DFT results

Hf4ZrC2N3 (space group C2/m), (100) surface, 9.3 Å film by r²SCAN → work function φ 3.80 eV
Sr₂PdCuAs₂ (space group P-6m2), neutral palladium antisite on the copper site (Pd_Cu), cell size N_atoms = 24 by HSEsol (remark: doubtful) → electronic density of states near the Fermi level (within about 0.4 eV) 0.303 states/eV per atom
HfTa₃N₆ (space group P2₁/m), neutral tantalum monovacancy (V_Ta) (site 1 of 3), 40-atom simulation cell, with respect to the elemental phases by r2SCAN+SOC (remark: doubtful: it includes the strain energy of another functional's geometry) → E_form 6.26 eV
6R-TaSe2 (space group R3m), Co substituting for Ta (site 2 of 2), 1 in 8 by rVV10 (remark: doubtful) → energy of substitution 1.72 eV